Computed values

ferroelectric LiNbO3 (space group R3c), interstitial H | HSE06 hybrid DFT | luminescence band width at room temperature for capture of a hole by the defect with charge 0: 0.67 eV